Calculated properties

1. a-In-Ga-O (cation ratio In:Ga = 1:1), O atom (bonded to 3 Ga at 1.83 to 1.88 Å), defect-free, quenched sample 2: HSE06 on r²SCAN geometries (remark: such values missed their lab check; a learned potential made the glass) quadrupole coupling C_Q of ¹⁷O 6.20 MHz
2. gaseous WOI, 10 Pa in 100 Pa of N2: unimolecular rate theory on CCSD(T)//PBE0-D3(BJ) (remark: the same calculation in ωB97M-V missed its lab check on main-group rates; spin-orbit coupling is treated only roughly; a ground state's spin is unsure) log10 of an upper bound on the total one-step unimolecular decomposition rate in s⁻¹ (100 °C) -30.9, log10 of an upper bound on the total one-step unimolecular decomposition rate in s⁻¹ (200 °C) -22.4, log10 of an upper bound on the total one-step unimolecular decomposition rate in s⁻¹ (300 °C) -16.9, log10 of an upper bound on the total one-step unimolecular decomposition rate in s⁻¹ (400 °C) -13.1